First-principles data

| Formula | Symmetry | Case | Functional | Remark | Result |
|---|---|---|---|---|---|
| rhombohedral Mo₃O₁₂Y₂ | R-3c, no. 167 | technetium replacing molybdenum (TcMo) | the study of a defect in HSE06 (with r²SCAN's lattice and size correction) | - | dopant donor level below the conduction-band bottom, by HSE06 2.34 eV; defect's acceptor level by HSE06, above the valence-band top 4.44 eV; defect's deepest level by HSE06, from the nearer band edge 2.34 eV |
| orthorhombic F₅Na₂Y | Cmcm, no. 63 | calcium replacing sodium (CaNa) | the study of a defect in HSE06 (with r²SCAN's lattice and size correction) | - | dopant donor level below the conduction-band bottom, by HSE06 0.61 eV; defect's deepest level by HSE06, from the nearer band edge 0.61 eV |
| dolomite-type B₂MgO₆Sn | - | fluorine replacing oxygen (FO) | the study of a defect in HSE06 (on r²SCAN's structures) | - | dopant donor level below the conduction-band bottom, by HSE06 1.24 eV; defect's acceptor level by HSE06, above the valence-band top 4.61 eV; defect's deepest level by HSE06, from the nearer band edge 1.24 eV |
| CaGa2SiO6 | P21/c | F on O's site | the study of a defect in HSE06 (on r²SCAN's structures) | - | dopant donor level below the conduction-band bottom, by HSE06 0.70 eV; defect's acceptor level by HSE06, above the valence-band top 4.65 eV; defect's deepest level by HSE06, from the nearer band edge 0.70 eV |
| rhombohedral Ag₂O₁₁Ta₄ | R-3c, no. 167 | cadmium replacing silver (CdAg) | the study of a defect in HSE06 (on r²SCAN+rVV10's structures) | - | dopant donor level below the conduction-band bottom, by HSE06 0.40 eV; defect's acceptor level by HSE06, above the valence-band top 3.86 eV; defect's deepest level by HSE06, from the nearer band edge 0.40 eV |
| cubic Li₂O₄W | Fd-3m, no. 227 | magnesium replacing lithium (MgLi) | the study of a defect in HSE06 (on r²SCAN's structures) | - | dopant donor level below the conduction-band bottom, by HSE06 0.81 eV; defect's deepest level by HSE06, from the nearer band edge 0.81 eV |
| tetragonal Bi₂O₁₆SiSr₂W₃ | P-4, no. 81 | fluorine replacing oxygen (FO) | the study of a defect in HSE06 (with r²SCAN+rVV10's lattice and size correction) | - | dopant donor level below the conduction-band bottom, by HSE06 0.73 eV; defect's deepest level by HSE06, from the nearer band edge 0.73 eV |
| tetragonal ClO₄ScW | P4/nmm, no. 129 | fluorine replacing oxygen (FO) | the study of a defect in HSE06 (on r²SCAN's structures) | - | dopant donor level below the conduction-band bottom, by HSE06 0.90 eV; defect's deepest level by HSE06, from the nearer band edge 0.90 eV |
| Zn(OH)Cl | Pbca | F on O's site | the study of a defect in HSE06 (with r²SCAN+rVV10's lattice and size correction) | - | dopant donor level below the conduction-band bottom, by HSE06 1.36 eV; defect's acceptor level by HSE06, above the valence-band top 4.05 eV; defect's deepest level by HSE06, from the nearer band edge 1.36 eV |
| orthorhombic AlNaO₂ | Pna2₁, no. 33 | fluorine replacing oxygen (FO) | a hydrogen-like model (on r²SCAN's band mass) | a hydrogen-like estimate | dopant donor level below the conduction-band bottom, by HSE06 0.20 eV; defect's deepest level by HSE06, from the nearer band edge 0.20 eV |
| triclinic Cs₂F₃O₈Rb₃Sr₂Ta₂ | P-1, no. 2 | barium replacing rubidium (BaRb) | a hydrogen-like model (on r²SCAN's band mass) | a hydrogen-like estimate | dopant donor level below the conduction-band bottom, by HSE06 0.05 eV; defect's deepest level by HSE06, from the nearer band edge 0.05 eV |
| rhombohedral AsBiGa₂O₆ | R3, no. 146 | tin replacing gallium (SnGa) | the study of a defect in HSE06 (in r²SCAN+rVV10's lattice) | - | dopant donor level below the conduction-band bottom, by HSE06 1.08 eV; defect's acceptor level by HSE06, above the valence-band top 3.45 eV; defect's deepest level by HSE06, from the nearer band edge 1.08 eV |
| monoclinic LaO₄Ta | P2/c, no. 13 | fluorine replacing oxygen (FO) | the study of a defect in HSE06 (with r²SCAN's lattice and size correction) | - | dopant donor level below the conduction-band bottom, by HSE06 0.79 eV; defect's deepest level by HSE06, from the nearer band edge 0.79 eV |
| rhombohedral Al₂GeMgO₆ | R3, no. 146 | fluorine replacing oxygen (FO) | the study of a defect in HSE06 (on r²SCAN's structures) | - | dopant donor level below the conduction-band bottom, by HSE06 0.91 eV; defect's acceptor level by HSE06, above the valence-band top 5.19 eV; defect's deepest level by HSE06, from the nearer band edge 0.91 eV |
| zircon-type AsO₄Sc | - | zirconium replacing scandium (ZrSc) | the study of a defect in HSE06 (with r²SCAN+rVV10's lattice and size correction) | - | dopant donor level below the conduction-band bottom, by HSE06 1.34 eV; defect's acceptor level by HSE06, above the valence-band top 4.81 eV; defect's deepest level by HSE06, from the nearer band edge 1.34 eV |
| rhombohedral B₂Hg₃O₆ | R-3c, no. 167 | fluorine replacing oxygen (FO) | the study of a defect in HSE06 (on r²SCAN+rVV10's structures) | - | dopant donor level below the conduction-band bottom, by HSE06 1.04 eV; defect's acceptor level by HSE06, above the valence-band top 2.85 eV; defect's deepest level by HSE06, from the nearer band edge 1.04 eV |